osmium sesquisilicide (Os2Si3) [No. 60] by r2SCAN => E_form -0.45 eV/atom [experiment: formation enthalpy = -49.5 kcal/mol (298 K)]